r2SCAN meta-GGA gives Al (space group No. 166) a mass density of 1.913 g/cm³, a unit cell dimension c of 19.31 Å and an average distance from Al to its 6 nearest neighbors of 2.683 Å. Experimentally, Al (Fm-3m) has a density of 2.7 g/cm³ (cast).